First-principles data

With rev-vdW-DF2, we obtain for atomic F adsorbed on Mo(321) (remark: this method missed its lab check) an adsorption energy (negative values indicate binding) of -5.81 eV and a reaction energy of formation from gaseous HF and gaseous H2 of -1.92 eV.